Calculated properties

bare NiAl(110), surface Ni atom (bonded to 6 Al and 4 Ni, and to Al of the adsorbate; 0.2 Å below the adsorbate-free surface's top heavy atom) beside intact adsorbed AlMe2(OiPr), coverage 1.08 per nm² by r²SCAN ΔSCF on r²SCAN+rVV10 geometries (remark: its lab check passed, but had no case like this) -> binding energy of the Ni 2p3/2 photoemission line (zero at the Fermi level, calibrated using one measured line) 852.90 eV, binding energy offset of the nickel 2p3/2 photoemission peak from the substrate's own peak 0.03 eV, initial-state contribution to the Ni 2p3/2 core-level shift relative to the substrate peak -0.01 eV, Ni 2p3/2 final-state shift vs. the substrate line 0.04 eV